At the HSE06 + SOC level, ZrTi<sub>2</sub>Ni<sub>2</sub>Pd<sub>2</sub>As<sub>4</sub> in Pm shows an electrical conductivity per relaxation time σ/τ of the undoped material in its most conductive direction at 300 K of 26 ×10¹⁸ per Ω m s, an electrical conductivity per relaxation time σ/τ of the undoped material in its most conductive direction at 600 K of 30 ×10¹⁸ per Ω m s, an electrical conductivity per relaxation time σ/τ of the undoped material in its most conductive direction at 900 K of 37 ×10¹⁸ per Ω m s, an intrinsic conductivity per relaxation time σ/τ at 300 K along the second most conductive axis of 16 ×10¹⁸ per Ω m s, an intrinsic conductivity per relaxation time σ/τ at 600 K along the second most conductive axis of 19 ×10¹⁸ per Ω m s and an intrinsic conductivity per relaxation time σ/τ at 900 K along the second most conductive axis of 23 ×10¹⁸ per Ω m s.

At the r²SCAN level, Nd3Si2S8I in C2/c shows a highest lattice vibrational frequency of 579 cm⁻¹, a highest Γ-point LO phonon wavenumber of 579 cm⁻¹, an average phonon frequency ⟨ω⟩ of 227 cm⁻¹, a first-moment Debye temperature of 435 K, a largest phonon DOS gap of 104 cm⁻¹ and an energy of zero-point lattice vibrations of 42.2 meV per atom.